Simulation summary

Calculations on one In atom on free-standing 1L 1H-MoS2 with a 21.8°-misoriented 5-7 tilt boundary with S-S bonds (adatom at its binding site) with r²SCAN+rVV10 (remark: the spin state depends on the k-mesh) yield a Hirshfeld spin moment of In of 0.01 μ_B and a total spin moment of the cell of 3 μ_B.

With r²SCAN+rVV10, we obtain for one In atom on free-standing monolayer 1T-ZrS2 with one S vacancy in the upper face (where it lands from above) (remark: the spin state depends on the k-mesh) a Hirshfeld spin moment of In of 0.18 μ_B and a total spin moment of the cell of 1 μ_B.

With r²SCAN+rVV10, we obtain for one In atom on a perfect, vacancy-free 1T-SnS2 ML sheet (freestanding) (adatom at its binding site) (remark: the spin state depends on the k-mesh) a Hirshfeld spin moment of In of 0.06 μ_B and a total spin moment of the cell of 1 μ_B.